Computed values

At the r2SCAN level, Ti₂TaB₄ (Immm) shows a nearest-neighbour B–B distance of 1.79 Å, a NN Ti–B separation of 2.33 Å and a NN Ta–B separation of 2.42 Å.

According to r2SCAN, NdAuIn (P6̄2m) has an average atomic basin volume of neodymium from Bader analysis of 20.8 Å³, an average atomic basin volume of gold from Bader analysis of 28.5 Å³ and an average atomic basin volume of indium from Bader analysis of 23.7 Å³.